DFT results

Within r2SCAN molecular dynamics, one impact of a neutral 25 eV Ar atom on chlorinated monoclinic HfO2(-111), with 2.3 terminal Cl and 6.9 bridging Cl per nm² (incident along the normal, aimed at a point 0.1 Å from the middle of the widest gap between the top atoms, on a line that passes 0.14 Å from O 0.6 Å below the top and 1.89 Å from Hf 0.1 Å below the top, slab at 0 K, depths below the host's highest atom, negative above it) (remark: one trajectory, not a mean) is found to have a projectile depth d(t = 1.2 fs) of -4.82 Å, a projectile depth d(t = 7.1 fs) of -4.17 Å, a projectile depth d(t = 13 fs) of -3.52 Å, a projectile depth d(t = 19.1 fs) of -2.87 Å, a projectile depth d(t = 25.4 fs) of -2.22 Å and a projectile depth d(t = 32.1 fs) of -1.58 Å.